Calculated properties

Compound & Case & Functional & Remark & Result \\
\hline
reaction Ru(CH2CHCHCH2)(PhEt)* → Ru(CH2CHCHCH2)* + PhEt* on Ru(0001) precovered with 0.6 PhEt per nm² & 1.59 nm² cell, PhEt: ethylbenzene & RPBE//rev-vdW-DF2 & the top lies below the separated reactants or products & Ea,app (from the gas-phase reactant) -0.31 eV \\
dissociation of adsorbed HCOOH into adsorbed COOH and H on Cl-precovered Mo(321) (7.2 Cl atoms per nm²) & 1.11 nm² cell & r²SCAN+rVV10//rev-vdW-DF2 & the same calculation in rev-vdW-DF2 missed its lab check on clean surfaces' barriers; the barrier may be too high, as the path starts above the reactants' lowest state; any barrier to entering the layer is left out & Ea,app (from the gas-phase reactant) -0.70 eV \\
reaction Ir(MeCp)(chd)* → Ir(chd)* + (MeCp)* on Ir(100) & chd: 1,3-cyclohexadiene & RPBE//rev-vdW-DF2 & - & Ea,app (from the gas-phase reactant) -1.49 eV \\
reaction Ru(tmm)(CO)3* → Ru(CO)3* + tmm* on Al-terminated RuAl(100) precovered with 14.9 Al per nm² & 1.61 nm² cell, tmm: trimethylenemethane & optB88-vdW//rev-vdW-DF2 & the same calculation in rev-vdW-DF2 missed its lab check on clean surfaces' barriers; the barrier may be far too high, as the path may not begin at the reactant's lowest pose; the surface itself rearranges; the layer is metastable; the path may rise further; only an estimate, as no saddle converged & Ea,app (from the gas-phase reactant) -1.80 eV \\
surface reaction HCOOH* → HCO* + OH* on Rh(111) precovered with 1.3 (Cp)/nm² & 1.57 nm² cell & RPBE//rev-vdW-DF2 & any barrier to entering the layer is left out & Ea,app (from the gas-phase reactant) 0.66 eV \\
the reaction SiH3N(CH3)2* → N(CH3)2* + SiH3* on Co/Si-terminated CoSi(100) precovered with 20.5 Co per nm² & 1.17 nm² cell & RPBE//rev-vdW-DF2 & only an estimate, as no saddle converged; a reactant or product has no intact minimum & Ea,app (from the gas-phase reactant) -0.42 eV; transition-state destabilization relative to the clean surface, both energies referenced to the gas (positive = less stable) -0.67 eV \\